Ag2Nb4O11 [R-3c, No. 167]
functional: DFT (r2SCAN)
shortest Nb–O bond length: 1.97 Å
shortest Ag–O bond length: 2.54 Å

CaRh3P2 [C2/m, No. 12]
functional: DFT (r2SCAN)
shortest Rh–P bond length: 2.28 Å
shortest Ca–P bond length: 2.94 Å

Y2IrGe2 [P4/mbm, No. 127]
functional: DFT (r2SCAN)
first-neighbor distance r(Ge–Ge): 2.56 Å
shortest Ir–Ge bond length: 2.59 Å
shortest Y–Ge bond length: 2.85 Å

Ra2Fe(HP2O7)(P2O7) [P1, No. 1]
functional: r2SCAN+U
shortest H–O bond length: 1.04 Å
shortest P–O bond length: 1.50 Å
shortest Fe–O bond length: 1.99 Å
shortest Ra–O bond length: 2.75 Å

Cs2PtPa3O12 [R-3m]
functional: DFT (r2SCAN)
shortest Pt–O bond length: 1.91 Å
shortest Pa–O bond length: 2.15 Å
shortest Cs–O bond length: 3.39 Å

Cu4Au3Al [P4/mmm]
functional: DFT (r2SCAN)
first-neighbor distance r(Cu–Cu): 2.54 Å
shortest Cu–Al bond length: 2.56 Å
shortest Cu–Au bond length: 2.66 Å

Ga6Cr4Se15 [Cm, No. 8]
functional: DFT (r2SCAN)
shortest Ga–Se bond length: 2.32 Å
shortest Cr–Se bond length: 2.48 Å

PdNb3S6 [P6322, No. 182]
functional: DFT (r2SCAN)
shortest Nb–S bond length: 2.46 Å
shortest Pd–S bond length: 2.50 Å

Ca8Pd5Pt [I-4, No. 82]
functional: DFT (r2SCAN)
shortest Ca–Pd bond length: 2.90 Å
shortest Ca–Pt bond length: 2.90 Å

Na3Ac2(BO3)3 [Amm2, No. 38]
functional: DFT (r2SCAN)
shortest B–O bond length: 1.36 Å
shortest Na–O bond length: 2.40 Å
shortest Ac–O bond length: 2.50 Å

ZnIn2Ga [R3m, No. 160]
functional: DFT (r2SCAN)
shortest Zn–Ga bond length: 2.56 Å
shortest Zn–In bond length: 2.88 Å
shortest In–Ga bond length: 2.94 Å

Pd3InAl [P21/m, No. 11]
functional: DFT (r2SCAN)
shortest Pd–Al bond length: 2.45 Å
shortest Pd–In bond length: 2.64 Å

Pd2Pt5Zn [I4/mmm, No. 139]
functional: DFT (r2SCAN)
first-neighbor distance r(Pt–Pt): 2.73 Å
shortest Pt–Zn bond length: 2.73 Å
first-neighbor distance r(Pd–Pd): 2.76 Å

Pr2Ti3O8Cl2 [Pbcn, No. 60]
functional: DFT (r2SCAN)
shortest Ti–O bond length: 1.78 Å
shortest Pr–O bond length: 2.35 Å
shortest Pr–Cl bond length: 2.84 Å

ordered Mg2RhSn0.5Ge0.5 [P-6m2, No. 187]
functional: DFT (r2SCAN)
shortest Rh–Ge bond length: 2.55 Å
shortest Rh–Sn bond length: 2.55 Å
shortest Mg–Rh bond length: 2.83 Å
first-neighbor distance r(Mg–Mg): 2.89 Å

C9H14ClNO6 [C2/c, No. 15]
functional: r2SCAN+rVV10
shortest H–Cl bond length: 2.10 Å

Ba4SrGa5Sn [P-6m2, No. 187]
functional: DFT (r2SCAN)
first-neighbor distance r(Ga–Ga): 2.66 Å
shortest Ba–Ga bond length: 3.44 Å
shortest Sr–Sn bond length: 3.44 Å

ω-Zr
functional: DFT (r2SCAN)
first-neighbor distance r(Zr–Zr): 2.91 Å

Cs3Ir2O6 [R-3, No. 148]
functional: DFT (r2SCAN)
shortest Ir–O bond length: 2.00 Å
shortest Cs–O bond length: 2.93 Å

K2CoI4 [P21/m, No. 11]
functional: r2SCAN+U+rVV10
shortest Co–I bond length: 2.61 Å
shortest K–I bond length: 3.47 Å

TaPd9Sb2 [P4/mmm, No. 123]
functional: DFT (r2SCAN)
first-neighbor distance r(Pd–Pd): 2.74 Å
shortest Ta–Pd bond length: 2.74 Å
shortest Pd–Sb bond length: 2.80 Å

Mg4Pt2Ga3 [C2/m]
functional: DFT (r2SCAN)
shortest Pt–Ga bond length: 2.58 Å
shortest Mg–Pt bond length: 2.68 Å

Ca2CoRu3B4 [P-4m2, No. 115]
functional: DFT (r2SCAN)
shortest Co–B bond length: 2.04 Å
shortest Ru–B bond length: 2.04 Å
shortest Ca–B bond length: 3.03 Å

AuSb2P [Pmm2]
functional: DFT (r2SCAN)
shortest Sb–P bond length: 2.58 Å
shortest Au–Sb bond length: 2.81 Å

GaPaS4 [I41/amd, No. 141]
functional: DFT (r2SCAN)
shortest Ga–S bond length: 2.25 Å
shortest Pa–S bond length: 2.72 Å

C15H13Br4NO4 [P-1, No. 2]
functional: r2SCAN+rVV10
shortest C–H bond length: 1.08 Å
shortest C–O bond length: 1.22 Å
shortest C–N bond length: 1.31 Å
first-neighbor distance r(C–C): 1.38 Å
shortest C–Br bond length: 1.88 Å

SrH2 [P63/mmc]
functional: DFT (r2SCAN)
shortest Sr–H bond length: 2.37 Å

SrSn3S4 [Pm, No. 6]
functional: r2SCAN+rVV10
shortest Sn–S bond length: 2.47 Å
shortest Sr–S bond length: 2.99 Å

ordered Sr4As0.5P2.5 [I-4, No. 82]
functional: r2SCAN+rVV10
shortest Sr–P bond length: 3.05 Å
shortest Sr–As bond length: 3.11 Å

NaRhCl4 [C2/c]
functional: r2SCAN+rVV10
shortest Rh–Cl bond length: 2.33 Å
shortest Na–Cl bond length: 2.72 Å

PdAuAl4 [P4/mmm]
functional: DFT (r2SCAN)
shortest Pd–Al bond length: 2.55 Å
shortest Au–Al bond length: 2.61 Å

NaGdMo2O8 [I-4, No. 82]
functional: DFT (r2SCAN)
shortest Mo–O bond length: 1.78 Å
shortest Gd–O bond length: 2.40 Å
shortest Na–O bond length: 2.47 Å